Calculations on B diffusion along the Σ3 (111)[1-10] symmetric tilt grain boundary in bcc W with RPBE (remark: the same calculation in r2SCAN missed its lab check) yield an energy difference between substitutional B and the most stable state of B there of 1.38 eV and an energy difference between interstitial B and the most stable state of B there of 0.00 eV.